Calculated properties

(0001) Mn7Ni8Al5 surface (R3m, rhombohedral) / DFT-r2SCAN / E_surf 2.2 J/m2
(210) CuMg23Cd7InO32 surface (P1, triclinic) / DFT-r2SCAN (remark: may be polar) / E_surf 1.2 J/m2
(110) LaIrC2 surface (P41, tetragonal) / DFT-r2SCAN / E_surf 1.2 J/m2
(20-23) Sc2Co3Al surface (P63/mmc, hexagonal) / DFT-r2SCAN / E_surf 1.9 J/m2
(100) antiperovskite La3InN surface / DFT-PBEsol / E_surf 0.9 J/m2
Pt3BiSb2 (Cmcm), (100) surface / DFT-PBEsol / E_surf 0.8 J/m2
(100) Li2CaMgAl2N4 surface (P21, monoclinic) / DFT-r2SCAN / E_surf 1.3 J/m2
(111) half-Heusler TiPtGe surface / DFT-r2SCAN / E_surf 1.8 J/m2
(10-15) ordered InTe0.5Se0.5 surface (P-6m2, hexagonal) / r2SCAN+rVV10 / E_surf 0.5 J/m2
(0001) Zr2Pb surface (P63/mmc, hexagonal) / DFT-r2SCAN / E_surf 1.4 J/m2
(10-14) TlInS2-II surface / r2SCAN+rVV10 / E_surf 0.4 J/m2
(111) Ti2TcPd5 surface (Pmmm, orthorhombic) / DFT-r2SCAN / E_surf 2.1 J/m2
(201) ErScNi surface (Pm, monoclinic), nonmagnetic calculation / DFT-r2SCAN / E_surf 1.3 J/m2
(01-12) α-Zn2SiO4 surface / DFT-r2SCAN / E_surf 1.3 J/m2
ScCuSb (P63mc), (11-23) surface / DFT-PBEsol / E_surf 1.3 J/m2
(101) TiFe2Ni8Ga4Ge surface (P4/mmm, tetragonal) / DFT-r2SCAN / E_surf 1.6 J/m2
NiGaSi (F-43m), (331) surface, no spin / DFT-r2SCAN / E_surf 1.5 J/m2
(001) Ag3Al5S9 surface (C2, monoclinic) / r2SCAN+rVV10 / E_surf 0.6 J/m2
Li2Ag8Pb5Mg5S20 (I-4), (130) surface / DFT-r2SCAN (remark: perhaps lowered by a distortion) / E_surf 0.5 J/m2
Na3BO4 (P21/c), (10-2) surface / DFT-r2SCAN / E_surf 0.5 J/m2
(012) ordered La2Te1.5S1.5 surface (Pmc21, orthorhombic) / r2SCAN+rVV10 (remark: may be polar) / E_surf 0.7 J/m2
(001) Cu2Co2Te5Se surface (Pmmn, orthorhombic) / DFT-r2SCAN / E_surf 0.4 J/m2
(100) Ti8Ge15WO48 surface (P1, triclinic) / DFT-r2SCAN / E_surf 0.6 J/m2
Al4GeC4 (Pnnm), (100) surface / DFT-r2SCAN / E_surf 1.8 J/m2
(121) orthorhombic SrTcO3 surface / DFT-r2SCAN / E_surf 1.5 J/m2
YZrRe2Os2 (Cmc21), (130) surface / DFT-r2SCAN / E_surf 2.6 J/m2
(01-18) TiMo3C4 surface (R3m, rhombohedral) / DFT-r2SCAN / E_surf 2.8 J/m2
Ca3YbS4 (Pmmm), (010) surface / DFT-r2SCAN / E_surf 0.5 J/m2
(10-1) Zr2ON2 surface (C2/c, monoclinic) / DFT-PBEsol / E_surf 1.5 J/m2
(102) BaCuSF surface (P4/nmm, tetragonal) / DFT-r2SCAN / E_surf 0.5 J/m2
(110) CuScO3 surface (Pnma, orthorhombic) / DFT-r2SCAN / E_surf 1.5 J/m2
Tm3CuGeS7 (P63), (10-11) surface / DFT-r2SCAN (remark: may be polar) / E_surf 0.7 J/m2